Simulation summary

With DFT-r2SCAN, we obtain for tetragonal Ta₂Bi₂SrO₉ ((001) in-plane biaxial strain of -1%) a harmonic mean of the directional hole effective masses of 1.665 m₀, a strain energy per atom of 3.228 meV atom⁻¹ and an average in-plane stress (tensile positive) of -3.682 GPa.
Calculations on Ta₂O₅ [Pmmn, #59] (biaxially strained by +2.25% in the (001) plane, cell otherwise fixed) with DFT-PBEsol yield an electron effective mass m* of 0.42 m₀.
With DFT-PBE, we obtain for ordered Ga₀.₃₇₅Al₀.₆₂₅As [P3m1, #156] ((112̄0) in-plane biaxial strain of +1.2%) an electron effective mass m* of 0.06 m₀.
With DFT-PBEsol, we obtain for Ba2RuPbO6 [P4/mmm] (+3.6% uniaxial strain along [100], other dimensions held) an electronic density of states near the Fermi level (within about 0.2 eV) of 0.166 states/eV per atom, a spin polarization P close to the Fermi level of -10.03 %, a highest spin moment of any atom of 1.916 μB and a uniaxial stress (tension positive) of 7.453 GPa.
With SevenNet-l3i5 (machine-learned potential), we obtain for MoTi₂N₃ [Immm, #71] a K0 of 253 GPa.
With DFT-PBE, we obtain for MoTiSi2 [P-6m2] an atomic volume of 15 Å³ per atom.
Calculations on ZrMgH₆ [R3̄m, #166] with PET-MAD-S 1.6 (machine-learned potential) yield a heat of formation of -0.2 eV per atom.
Calculations on Co₃BiCr₂O₈ [R3̄m, #166] with PBE+U yield a heat of formation of -1.5 eV per atom.
With DFT (LDA), we obtain for ordered W₀.₂₅Mo₀.₇₅S₂ [Imm2, #44] a harmonic mean of the directional hole effective masses of 0.723 m₀.
With HSE03, we obtain for a two-dimensional crystal of ordered W₀.₅Mo₀.₅Te₂ a computed electronic band gap of 0.0 eV.
With DFT-PBE, we obtain for InAgNi [P6₃/mmc, #194] an atomic volume of 17 Å³ per atom.
With DFT-PBEsol, we obtain for a sheet of ScSb3Te6 a computed electronic band gap of 0.8 eV.